| crystal | symmetry | method | result |
|---|---|---|---|
| monoclinic Sn8CaSr2 | C2/m | r2SCAN | states at the Fermi level per eV per atom of its element (Sr 4d) 0.23; states at the Fermi level per eV per atom of its element (Ca 3d) 0.25; states at the Fermi level per eV per atom of its element (Sn 5s) 0.034; states at the Fermi level per eV per atom of its element (Sn 5p) 0.30 |
| Eu2VSbO7 | Ima2 | r2SCAN | states at the Fermi level per eV per atom of its element (Eu 5d) 0.063; states at the Fermi level per eV per atom of its element (Eu 4f) 3.86; states at the Fermi level per eV per atom of its element (V 3d) 1.23; states at the Fermi level per eV per atom of its element (Sb 5s) 0.008; states at the Fermi level per eV per atom of its element (Sb 5p) 0.019; states at the Fermi level per eV per atom of its element (O 2p) 0.11 |
| VRuB | P-62m | r2SCAN | states at the Fermi level per eV per atom of its element (V 3d) 0.96; states at the Fermi level per eV per atom of its element (Ru 4d) 0.33; states at the Fermi level per eV per atom of its element (B 2p) 0.057 |
| orthorhombic AuTa3N | Cmcm | r2SCAN | states at the Fermi level per eV per atom of its element (Ta 5d) 0.59; states at the Fermi level per eV per atom of its element (Au 5d) 0.13; states at the Fermi level per eV per atom of its element (N 2p) 0.052 |
| tetragonal CuTiZr | I4mm | r2SCAN | states at the Fermi level per eV per atom of its element (Zr 4d) 0.46; states at the Fermi level per eV per atom of its element (Ti 3d) 0.53; states at the Fermi level per eV per atom of its element (Cu 3d) 0.068 |
| monoclinic La6Ge2BiTe3 | C2/m | r2SCAN+rVV10 | states at the Fermi level per eV per atom of its element (La 5d) 0.36; states at the Fermi level per eV per atom of its element (La 4f) 0.042; states at the Fermi level per eV per atom of its element (Ge 4s) 0.001; states at the Fermi level per eV per atom of its element (Ge 4p) 0.081; states at the Fermi level per eV per atom of its element (Bi 6s) 0.001; states at the Fermi level per eV per atom of its element (Bi 6p) 0.065 |
| cubic RhH | Fm-3m | r2SCAN | states at the Fermi level per eV per atom of its element (Rh 4d) 0.93; states at the Fermi level per eV per atom of its element (H 1s) 0.035 |
| W3As4 | C2/m | r2SCAN | states at the Fermi level per eV per atom of its element (W 5d) 0.77; states at the Fermi level per eV per atom of its element (As 4s) 0.020; states at the Fermi level per eV per atom of its element (As 4p) 0.15 |
| monoclinic Sn4Au4Ba | C2/m | r2SCAN | states at the Fermi level per eV per atom of its element (Ba 5d) 0.56; states at the Fermi level per eV per atom of its element (Au 5d) 0.093; states at the Fermi level per eV per atom of its element (Sn 5s) 0.090; states at the Fermi level per eV per atom of its element (Sn 5p) 0.50 |
| monoclinic CuNi8B2 | C2/m | r2SCAN | states at the Fermi level per eV per atom of its element (Ni 3d) 1.12; states at the Fermi level per eV per atom of its element (Cu 3d) 0.29; states at the Fermi level per eV per atom of its element (B 2p) 0.17 |
| cubic Fe4MgAs12 | Im-3 | r2SCAN | states at the Fermi level per eV per atom of its element (Fe 3d) 0.58; states at the Fermi level per eV per atom of its element (As 4s) 0.020; states at the Fermi level per eV per atom of its element (As 4p) 0.15 |
| Ca2Ni3Ge | P63/mmc | r2SCAN | states at the Fermi level per eV per atom of its element (Ca 3d) 0.34; states at the Fermi level per eV per atom of its element (Ni 3d) 0.67; states at the Fermi level per eV per atom of its element (Ge 4s) 0.053; states at the Fermi level per eV per atom of its element (Ge 4p) 0.59 |